DFT results

rev-vdW-DF2 run on (101) surface of α-cristobalite SiO2 with 4.9 NH2 groups per nm², band of the Si-N stretch of NH2 bonded to Si (3 modes per cell) at the reacting site before the step N-H* + Hf(NEtMe)4 → N-Hf(NEtMe)3* + HNEtMe, cell area 1.6 nm² (remark: not checked against measurements; one of several forms of this termination) finished: IR intensity per cell with the field normal to the surface = 140 km/mol